Computed values

HISS gives an O dangling bond on a single Si near the SiO$_2$/Si(111) interface (model 2) (0.7 Å into the amorphous SiO2 from interface 2, Fermi level at the VBM of Si, against H2 molecules) (remark: one site in one model; not checked against measurements) a defect formation energy at charge 0, measured from the H-passivated configuration of the site of 2.64 eV and a defect formation energy at charge -1, measured from the H-passivated configuration of the site of 2.97 eV.